When monoclinic SrNdCrRuO6 (space group P2_1, no. 4) is calculated with r²SCAN, the rigidity modulus is 77 GPa and the Young's modulus is 202 GPa.